Calculated properties

Compound & Case & Theory & Remark & Result \\
\hline
bare Mo(110) slab & reaction MoCl5 → MoCl4* + Cl* at a full inhibitor layer of 1-octanethiol (bound by OctSH → C8H17S* + ½ H2; 5.9 per nm²), less one molecule per cell,, supercell area 1.54 nm², p$_{gas}$ = 10 Pa & transition-state theory on r2SCAN+rVV10 & not checked against measurements; each molecule is taken to wait as the bound ion; from a constrained structure, not a true saddle; the adsorbed precursor is ionized, so this holds only at about one per cell; the inhibitors move aside, over an unknown barrier; the reference layer relaxed to a lower form; the top may be a constrained point on the way into the layer; with estimated vibrations & log10 of the net rate per site in s⁻¹ at 250 °C, ignoring competing reactions 1.7; log10 of the net rate per site in s⁻¹ at 400 °C, ignoring competing reactions 1.9; log10 of the net rate per site in s⁻¹ at 550 °C, ignoring competing reactions 1.4 \\
bare Ru(0001) & reaction [C6H15O3Si]* + Ru(chd)(CO)3 → [C6H15O3Si]Ru(chd)(CO)2* + CO (Ru(chd)(CO)3 = tricarbonyl(1,3-cyclohexadiene)ruthenium) at a full inhibitor layer of trimethoxy(propyl)silane (bound by Si(nPr)(OMe)3 → SiC6H15O3* + ½ H2; 1.9 per nm²), 1.57 nm² cell, gas at 10 Pa & transition-state theory on optB88-vdW//r2SCAN+rVV10 & not checked against measurements; with estimated vibrations & log10 of the net rate per site in s⁻¹ at 150 °C, ignoring competing reactions -16.9; log10 of the net rate per site in s⁻¹ at 250 °C, ignoring competing reactions -14.5; log10 of the net rate per site in s⁻¹ at 350 °C, ignoring competing reactions -12.7 \\
methylated amorphous SiO2 (a model of SiOCH), with 2.8 Si-CH3 and 1.4 OH per nm², carrying the product of O-H* + Ru(PhEt)(Et-chd) → O-Ru(PhEt)(Et-chd·H)* & reaction Ru(PhEt)(Et-chd·H)* + H2 → RuH(PhEt)* + Et-chd·H2, supercell area 1.45 nm², p$_{gas}$ = 10 Pa & transition-state theory on optB88-vdW//r2SCAN+rVV10 & not checked against measurements; a higher saddle may lie on the way; a lower path may exist; an unconfirmed saddle; its electronic state is in doubt; one patch of a glass that a learned potential made; the slab may have a lower form; with estimated vibrations & log10 of the net rate per site in s⁻¹ at 150 °C, ignoring competing reactions -12.3; log10 of the net rate per site in s⁻¹ at 250 °C, ignoring competing reactions -9.4; log10 of the net rate per site in s⁻¹ at 350 °C, ignoring competing reactions -7.4; log10 of the net rate per site in s⁻¹ at 450 °C, ignoring competing reactions -6.0 \\
amorphous HfO2 with 6.7 OH per nm² & reaction Hf(NEtMe)4 → HfC12H32N4(H)* (in which the surface's O-H bond parts, with what it took from the surface in brackets; Hf(NEtMe)4 = tetrakis(ethylmethylamido)hafnium) at a full inhibitor layer of (dimethylamino)trimethylsilane (bound by SiMe3(NMe2) + H* → SiC3H9* + C2H7N; 2.5 per nm²), 1.19 nm² cell, gas at 10 Pa & transition-state theory on r2SCAN+rVV10 & not checked against measurements; a product has no bond to the surface, and might desorb; an unconfirmed saddle; one patch of a glass that a learned potential made; the product can fall back, so it assumes a further step that takes 1 s; with estimated vibrations & log10 of the net rate per site in s⁻¹ at 150 °C, ignoring competing reactions -13.6; log10 of the net rate per site in s⁻¹ at 250 °C, ignoring competing reactions -14.9; log10 of the net rate per site in s⁻¹ at 350 °C, ignoring competing reactions -15.8 \\
bare W(110) slab & reaction HfCp(NMe2)3 → C11H22HfN3* + H* (by C-H scission; HfCp(NMe2)3 = (cyclopentadienyl)tris(dimethylamido)hafnium) at a full inhibitor layer of trichloro(propyl)silane (bound by Si(nPr)Cl3 → SiC3H7* + 3 Cl*; 1.3 per nm²), supercell area 1.48 nm², p$_{gas}$ = 10 Pa & transition-state theory on r2SCAN+rVV10 & not checked against measurements; assumes that the H is carried off; the inhibitors move aside, over an unknown barrier; with estimated vibrations & log10 of the net rate per site in s⁻¹ at 150 °C, ignoring competing reactions -0.4; log10 of the net rate per site in s⁻¹ at 250 °C, ignoring competing reactions -1.7; log10 of the net rate per site in s⁻¹ at 350 °C, ignoring competing reactions -2.5 \\
amorphous Si$_3$N$_4$ with 4.3×10¹⁴ cm⁻² NH$_2$ and 4.3×10¹⁴ cm⁻² NH & reaction RuO4 → RuO4* (in which the surface's Si-N bond parts) at a full inhibitor layer of octylphosphonic acid (bound by OctPO3H2 + NH2* → PC8H18O3* + NH3; 4.3 per nm²), less one molecule per cell,, supercell area 1.16 nm², p$_{gas}$ = 10 Pa & transition-state theory on r2SCAN+rVV10 & not checked against measurements; a structure isn't fully relaxed; from a constrained structure, not a true saddle; its edge-sharing tetrahedra may be unusually reactive; its electronic state is in doubt; one patch of a glass that a learned potential made; other bonds change too; the final products' energy is unknown; the reference layer relaxed to a lower form; the slab has a lower form; with estimated vibrations & log10 of the net rate per site in s⁻¹ at 150 °C, ignoring competing reactions -61.2; log10 of the net rate per site in s⁻¹ at 250 °C, ignoring competing reactions -49.4; log10 of the net rate per site in s⁻¹ at 350 °C, ignoring competing reactions -41.3 \\
native oxide of tungsten, modeled as amorphous WO$_3$ with 4.1 OH per nm² & reaction HfCp2Me2 → Hf(C5H5)2Me* + Me* (HfCp2Me2 = bis(cyclopentadienyl)dimethylhafnium), supercell area 1.46 nm², p$_{gas}$ = 10 Pa & transition-state theory on rev-vdW-DF2//r2SCAN+rVV10 & this method missed its lab check on sticking probabilities; one patch of a glass that a learned potential made; the product can fall back, so it assumes a further step that takes 1 s; with estimated vibrations & log10 of the net rate per site in s⁻¹ at 150 °C, ignoring competing reactions -0.4; log10 of the net rate per site in s⁻¹ at 250 °C, ignoring competing reactions -1.8; log10 of the net rate per site in s⁻¹ at 350 °C, ignoring competing reactions -3.9; log10 of the net rate per site in s⁻¹ at 450 °C, ignoring competing reactions -5.4 \\
bare Cu(111) & reaction Hf(NMe2)4 → C8H23HfN4* + H* (by C-H scission; Hf(NMe2)4 = tetrakis(dimethylamido)hafnium) at a full inhibitor layer of 1-octanethiol (bound by OctSH → C8H17S* + ½ H2; 6.1 per nm²), less one molecule per cell,, 1.48 nm² cell, gas at 10 Pa & transition-state theory on optB88-vdW//r2SCAN+rVV10 & not checked against measurements; from a constrained structure, not a true saddle; the final products' energy is unknown; with estimated vibrations & log10 of the net rate per site in s⁻¹ at 150 °C, ignoring competing reactions -54.2; log10 of the net rate per site in s⁻¹ at 250 °C, ignoring competing reactions -44.9; log10 of the net rate per site in s⁻¹ at 350 °C, ignoring competing reactions -38.5 \\
bare TiN(100) & reaction [CH3S]* + MoCl5 → Cl* + [CH3S]MoCl4 at a full inhibitor layer of methanethiol (bound by MeSH → CH3S* + ½ H2; 6.2 per nm²), 1.78 nm² cell, gas at 10 Pa & transition-state theory on optB88-vdW//r2SCAN+rVV10 & not checked against measurements; from a constrained structure, not a true saddle; its electronic state is in doubt; other bonds change too; the adsorbed precursor is ionized, so this holds only at about one per cell; with estimated vibrations & log10 of the net rate per site in s⁻¹ at 250 °C, ignoring competing reactions 0.4; log10 of the net rate per site in s⁻¹ at 400 °C, ignoring competing reactions 0.0; log10 of the net rate per site in s⁻¹ at 550 °C, ignoring competing reactions -0.3 \\
amorphous Ta2O5 with 4.7 OH per nm² & reaction Ru(tmm)(CO)3 → Ru(tmm)(CO)2* + CO (Ru(tmm)(CO)3 = tricarbonyl(trimethylenemethane)ruthenium) at a full inhibitor layer of acetylacetone (enol) (bound by Hacac + OH* → C5H7O2* + H2O; 3.1 per nm²), less one molecule per cell,, 1.27 nm² cell, gas at 10 Pa & transition-state theory on rev-vdW-DF2//r2SCAN+rVV10 & not checked against measurements; an unconfirmed saddle; one patch of a glass that a learned potential made; the slab has a lower form; with estimated vibrations & log10 of the net rate per site in s⁻¹ at 150 °C, ignoring competing reactions -11.0; log10 of the net rate per site in s⁻¹ at 250 °C, ignoring competing reactions -8.8; log10 of the net rate per site in s⁻¹ at 350 °C, ignoring competing reactions -7.3 \\
a-Al$_2$O$_3$ (7.2 OH/nm²) & reaction Mo(cht)(CO)3 → Mo(cht)(CO)2* + CO (Mo(cht)(CO)3 = tricarbonyl(cycloheptatriene)molybdenum) at a full inhibitor layer of acetylacetone (enol) (bound by Hacac + OH* → C5H7O2* + H2O; 3.6 per nm²), supercell area 1.11 nm², p$_{gas}$ = 10 Pa & transition-state theory on optB88-vdW//r2SCAN+rVV10 & not checked against measurements; a surface atom is drawn up, over an unknown barrier; an unconfirmed saddle; one patch of a glass that a learned potential made; the slab has a lower form; with estimated vibrations & log10 of the net rate per site in s⁻¹ at 150 °C, ignoring competing reactions -23.5; log10 of the net rate per site in s⁻¹ at 250 °C, ignoring competing reactions -19.4; log10 of the net rate per site in s⁻¹ at 350 °C, ignoring competing reactions -16.6 \\
a-TiO$_2$ (4.1 OH/nm²) & reaction C2H5O* + H2 → EtOH + H* at a full inhibitor layer of ethanol (bound by EtOH + OH* → C2H5O* + H2O; 4.1 per nm²), supercell area 1.46 nm², p$_{gas}$ = 10 Pa & transition-state theory on rev-vdW-DF2//r2SCAN+rVV10 & r2SCAN+rVV10 missed its lab check on layers' densities and losses; one patch of a glass that a learned potential made; the loss may only thin the layer & log10 of the net rate per site in s⁻¹ at 150 °C, ignoring competing reactions -14.2; log10 of the net rate per site in s⁻¹ at 250 °C, ignoring competing reactions -11.0; log10 of the net rate per site in s⁻¹ at 350 °C, ignoring competing reactions -8.9; log10 of the net rate per site in s⁻¹ at 450 °C, ignoring competing reactions -7.3 \\
amorphous Si2N2O with 1.7 NH2, 3.4 OH and 3.4 NH per nm² & reaction O-H* + Ge2H6 → O-GeH2(GeH3)* + H2, 1.18 nm² cell, gas at 10 Pa & transition-state theory on rev-vdW-DF2//r2SCAN+rVV10 & this method missed its lab check on sticking probabilities; its edge-sharing tetrahedra may be unusually reactive; one patch of a glass that a learned potential made; the slab has a lower form; with estimated vibrations & log10 of the net rate per site in s⁻¹ at 150 °C, ignoring competing reactions -15.5; log10 of the net rate per site in s⁻¹ at 250 °C, ignoring competing reactions -12.7; log10 of the net rate per site in s⁻¹ at 350 °C, ignoring competing reactions -10.7; log10 of the net rate per site in s⁻¹ at 450 °C, ignoring competing reactions -9.3 \\
OH-covered Cu$_2$O(100) (5.6 bridging OH per nm²), a model for native Cu oxide & reaction [C2H3O2]* + Hf(NMe2)4 → NMe2* + [C2H3O2]Hf(NMe2)3* (Hf(NMe2)4 = tetrakis(dimethylamido)hafnium) at a full inhibitor layer of acetic acid (bound by AcOH + OH* → C2H3O2* + H2O; 5.6 per nm²), supercell area 1.43 nm², p$_{gas}$ = 10 Pa & transition-state theory on optB88-vdW//r2SCAN+rVV10 & not checked against measurements; an unconfirmed saddle; in the adsorbed product the ligand only bridges to the surface; the product can fall back, so it assumes a further step that takes 1 s; with estimated vibrations & log10 of the net rate per site in s⁻¹ at 150 °C, ignoring competing reactions -18.9; log10 of the net rate per site in s⁻¹ at 250 °C, ignoring competing reactions -19.0; log10 of the net rate per site in s⁻¹ at 350 °C, ignoring competing reactions -19.1 \\
amorphous InGaZnO4 with 6.9 OH per nm² & reaction HfCl4 → HfCl3* + Cl*, 1.16 nm² cell, gas at 10 Pa & transition-state theory on ωB97M-V//r2SCAN+rVV10 & r2SCAN+rVV10 missed its lab check on sticking probabilities; a lower path may exist; an unconfirmed saddle; includes a rearrangement of the surface; one patch of a glass that a learned potential made; other bonds change too; the adsorbed molecule has a nearly broken bond; the product can fall back, so it assumes a further step that takes 1 s; the slab has a lower form; with estimated vibrations & log10 of the net rate per site in s⁻¹ at 150 °C, ignoring competing reactions -4.5; log10 of the net rate per site in s⁻¹ at 250 °C, ignoring competing reactions -1.2; log10 of the net rate per site in s⁻¹ at 350 °C, ignoring competing reactions 0.4; log10 of the net rate per site in s⁻¹ at 450 °C, ignoring competing reactions 0.5 \\